1. Ag2CuSn (space group #156): r²SCAN lattice constant a 3.076 Å, lattice constant c 8.837 Å, density 9.126 g/cm³, mean distance to the nearest neighbour 2.738 Å